LuFe₉Ge₂ in I4₁/amd was studied in DFT (PBE), where its magnetization M equals 1.55 μB per atom.